Simulation summary

[r2SCAN ΔSCF on r2SCAN+rVV10 geometries] bare (-111) surface of monoclinic HfO2, Hf atom (bonded to 4 N, and to 2 O of the surface) of intact adsorbed Hf(NMe2)4, coverage 0.76 × 10¹⁴ cm⁻² (remark: not checked against measurements; less sure for a transition metal in a compound): Hf 4f7/2 core-level shift referenced to Hf bound to 4 N in gaseous TDMAH = 0.39 eV, initial-state part of the Hf 4f7/2 shift (relative to Hf bonded to 4 N in gaseous Hf(NMe2)4) = 1.30 eV, final-state (screening) part of the Hf 4f7/2 shift (relative to Hf bonded to 4 N in gaseous Hf(NMe2)4) = -0.91 eV